First-principles data

1. W4PtS10 (space group C2/m): rev-vdW-DF2 near-Fermi-level density of states (DOS, window half-width ≈ 0.4 eV) 0.282 states/eV per atom
2. Ca4Ir2PdPtN4 (space group Fmmm): PBEsol+SOC near-Fermi-level density of states (DOS, window half-width ≈ 0.4 eV) 0.360 states/eV per atom
3. Ba3MnSb2O6 (space group P-3m1), at 6 gigapascals: r2SCAN near-Fermi-level density of states (DOS, window half-width ≈ 0.4 eV) 0.163 states/eV per atom, spin polarisation near the Fermi level 28.29 %, maximum atom-resolved spin moment 4.297 μB
4. ordered WVS2.5Te1.5 (space group Pm), -2.25% equibiaxial strain in (100): rev-vdW-DF2 near-Fermi-level density of states (DOS, window half-width ≈ 0.4 eV) 0.576 states/eV per atom, strain energy 7.291 meV per atom, average in-plane stress (tensile positive) -2.542 GPa
5. W2Sn3S2Se8 (space group P3m1): r²SCAN+rVV10 near-Fermi-level density of states (DOS, window half-width ≈ 0.4 eV) 0.252 states/eV per atom
6. V2PdAuNi8 (space group P-4m2): PBEsol near-Fermi-level density of states (DOS, window half-width ≈ 0.4 eV) 1.036 states/eV per atom
7. TaWMo2Co12 (space group P-6m2), +2% biaxial strain in (0001), no Poisson relaxation: PBEsol near-Fermi-level density of states (DOS, window half-width ≈ 0.4 eV) 0.936 states/eV per atom, spin polarisation near the Fermi level -7.36 %, maximum atom-resolved spin moment 0.344 μB, strain energy 17.68 meV per atom, average in-plane stress (tensile positive) 12.36 GPa
8. Sr3Cr2N8 (space group R-3m), at the lattice parameters of Sr3Cr2O8: PBEsol near-Fermi-level density of states (DOS, window half-width ≈ 0.4 eV) 0.462 states/eV per atom, spin polarisation near the Fermi level 1.18 %, maximum atom-resolved spin moment 0.653 μB
9. MoCoSi (space group Pnma): mBEEF near-Fermi-level density of states (DOS, window half-width ≈ 0.4 eV) 0.758 states/eV per atom
10. Nb2Co8NiGa (space group P3m1): PBEsol near-Fermi-level density of states (DOS, window half-width ≈ 0.4 eV) 1.365 states/eV per atom, spin polarisation near the Fermi level -13.67 %, maximum atom-resolved spin moment 1.236 μB
11. Ta5S8 (space group C2/m), at 3 gigapascals: rev-vdW-DF2 near-Fermi-level density of states (DOS, window half-width ≈ 0.4 eV) 0.347 states/eV per atom
12. Ag2SnBiTe4 (space group Cmmm): WC near-Fermi-level density of states (DOS, window half-width ≈ 0.4 eV) 0.451 states/eV per atom
13. TaBi2PO10 (space group Fmmm), at 8 gigapascals: r2SCAN near-Fermi-level density of states (DOS, window half-width ≈ 0.4 eV) 0.237 states/eV per atom
14. ordered Hf0.5Ti0.5NbO4 (space group P2/m): PBEsol+SOC near-Fermi-level density of states (DOS, window half-width ≈ 0.4 eV) 0.480 states/eV per atom, maximum atom-resolved spin moment 0.552 μB, max. abs. orbital moment on a single atom 0.020 μB
15. TaTiPt10 (space group Pmmm), on the lattice of TaTiIr10: LDA near-Fermi-level density of states (DOS, window half-width ≈ 0.4 eV) 0.717 states/eV per atom
16. ordered Hf2.5Ti1.5W3 (space group Pm): BEEF-vdW near-Fermi-level density of states (DOS, window half-width ≈ 0.4 eV) 1.276 states/eV per atom